Crystal; Symmetry; Case; Theory; Fractional contribution of the wave-like channel to κph at T = 400 K from the BTE using a machine-learning potential (MLP) [%]; 4-phonon scattering normalised by total scattering for heat-transporting modes at 400 K (phonon Boltzmann equation, MLFF) [%]; Phonon mean free path at which the normalized cumulative κL reaches 0.5 (BTE with an MLFF, T = 400 K) [nm]; Average lattice thermal conductivity at 400 K for a grain size of 100 nm (BTE, machine-learning potential) [W m⁻¹ K⁻¹]
orthorhombic LiBaLuO₃; Cmcm; temperature: 400, grain: 100; Boltzmann equation in PET-MAD, on a structure that the potential relaxed and DFT didn't; 10; 9; 8.8; 2.73